First-principles data

Within r2SCAN, Ti4CoBi2 in I4/mcm is found to have a density ρ of 8.18 g/cm^3, a decomposition energy (negative if stable) of -31 meV/atom, a cohesion energy of 4.33 eV atom⁻¹ and a density of states at the Fermi level of 0.53 per eV per atom.

Ba3ZrNb2O9 in P-3m1 was studied in r2SCAN, where its density ρ equals 6.52 g/cm^3, its decomposition energy (negative if stable) equals 13 meV/atom, its cohesion energy equals 6.61 eV atom⁻¹ and its density of states at the Fermi level equals 0.26 per eV per atom.

Within r2SCAN, Sr3Ga(BO3)3 in R-3 is found to have a density ρ of 4.55 g/cm^3, a decomposition energy (negative if stable) of -6 meV/atom and a cohesion energy of 6.16 eV atom⁻¹.

Within r2SCAN, Na2Ti2O5 in C2/m is found to have a density ρ of 3.03 g/cm^3, a decomposition energy (negative if stable) of 56 meV/atom and a cohesion energy of 5.72 eV atom⁻¹. Measurements on Na2Ti2O5 (orthorhombic) find a density of 3.42 g/cm³.